Computed values

The (100) surface of RbNa2TaSe4 in I-42m (7.5 Å film) was studied in r2SCAN+D3(BJ), where its conduction band minimum below the vacuum level equals 3.5 eV.